Simulation summary

* pristine monoclinic ZrO2(001), surface Zr atom (bonded to 6 O; 0.9 Å below the adsorbate-free surface's top heavy atom) beside reacted SiMe3Cl (split into C3H9Si (on O) and Cl (on Zr)), coverage = 0.93/nm2: PBEsol ΔSCF on r2SCAN+rVV10 geometries (remark: its lab check passed, but had no case like this; the surface is metastable, as it has a lower form; its calibration, in a metal, may not carry over; other products may be lower; less sure for a transition metal in a compound) Zr 3d5/2 binding energy (referenced to the vacuum level of the adsorbate-free surface, calibrated to one measured line) 186.90 eV